{"formula": "LaSnBi", "sg": "Cmcm", "xc": "DFT-r2SCAN", "calculated bandgap [eV]": 0.00}
{"formula": "nickel(111) on sodium oxide (111) (antifluorite structure)", "xc": "r2SCAN+rVV10 with HSE06 band edges", "n-type Schottky barrier height [eV]": 2.52}
{"formula": "body-centered cubic tungsten(100) on a boron carbide (010) substrate", "xc": "r2SCAN+rVV10 with HSE06 band edges", "remark": "this method failed a lab check: a barrier's change between two metals on one substrate", "n-type Schottky barrier height [eV]": 2.37, "p-type Schottky barrier height [eV]": 1.41}
{"formula": "Ag(111) on Ti2N(111) (anti-rutile structure)", "xc": "r2SCAN+rVV10", "W_sep [J m-2]": 2.09, "work of adhesion Wad (at most 2γ_metal) [J m-2]": 2.09, "θc [degrees]": 46.3, "interfacial separation [Å]": 2.40}